Simulation summary

pristine (101) face of TiO₂ in the anatase structure, ordered monolayer of the phosphonic acid C7H9O3P (R-PO(OH)2 → RPO3H* + H*, R = benzyl, H* on a surface anion) | rev-vdW-DF2 (remark: this kind of calculation missed its lab check; at one density or more, protons moved, so the layer isn't quite the equation's product) | packing density with the lowest energy per molecule (out of 2.58, 3.45 and 5.17): 2.58 molecules/nm²
Rh(111) (clean surface), ordered monolayer of the thiol C11H24S (R-SH → RS* + ½ H2, R = undecyl) | r²SCAN+rVV10 on rev-vdW-DF2 geometries (remark: this kind of calculation missed its lab check) | packing density with the lowest energy per molecule (out of 4.02, 4.6 and 5.36): 4.02 molecules/nm²
α-Al₂O₃(0001) (hydroxylated, 15.3 μ-OH/nm²), ordered monolayer of the silanetriol C6H7F9O3Si (O-H* + R-Si(OH)3 → O-Si(OH)2R* + H2O, R = 1H,1H,2H,2H-perfluorohexyl) | r²SCAN+rVV10 on rev-vdW-DF2 geometries (remark: this kind of calculation missed its lab check; the silanes aren't cross-linked) | packing density with the lowest energy per molecule (out of 2.56 and 3.41): 3.41 molecules/nm²
bare m-ZrO₂(-111) surface, ordered monolayer of the sulfonic acid C6H6O3S (R-SO3H → RSO3* + H*, R = phenyl, H* on a surface anion) | BEEF-vdW on rev-vdW-DF2 geometries (remark: this kind of calculation missed its lab check) | packing density with the lowest energy per molecule (out of 2.25 and 4.51): 2.25 molecules/nm²
pristine RuAl(110), ordered monolayer of the thiol C8H18S (R-SH → RS* + ½ H2, R = octyl) | r²SCAN+rVV10 on rev-vdW-DF2 geometries (remark: this kind of calculation missed its lab check; r2SCAN+rVV10's magnetism here may be an artefact) | packing density with the lowest energy per molecule (out of 3.19, 3.99 and 5.32): 3.99 molecules/nm²
pristine NiAl(110), ordered monolayer of the carboxylic acid C12H25NO2 (R-COOH → RCOO* + ½ H2, R = 11-aminoundecyl) | BEEF-vdW on rev-vdW-DF2 geometries (remark: this kind of calculation missed its lab check) | packing density with the lowest energy per molecule (out of 3.46 and 4.33): 3.46 molecules/nm²
Ni(111) (clean surface), ordered monolayer of the sulfonic acid C6H6O3S (R-SO3H → RSO3* + ½ H2, R = phenyl) | r²SCAN+rVV10 on rev-vdW-DF2 geometries (remark: this kind of calculation missed its lab check) | packing density with the lowest energy per molecule (out of 3.21, 3.85 and 4.81): 4.81 molecules/nm²
Pt(111) (clean surface), ordered monolayer of the phosphonic acid C6H7O3P (R-PO(OH)2 → RPO3H* + ½ H2, R = phenyl) | BEEF-vdW on rev-vdW-DF2 geometries (remark: this kind of calculation missed its lab check; at one density or more, includes a rearrangement of the surface) | packing density with the lowest energy per molecule (out of 3.75, 4.28 and 5): 3.75 molecules/nm²
Mo(110) (clean surface), ordered monolayer of the sulfonic acid C10H5F17O3S (R-SO3H → RSO3* + ½ H2, R = 1H,1H,2H,2H-perfluorodecyl) | BEEF-vdW on rev-vdW-DF2 geometries (remark: this kind of calculation missed its lab check) | packing density with the lowest energy per molecule (out of 2.38, 2.86 and 3.58): 3.58 molecules/nm²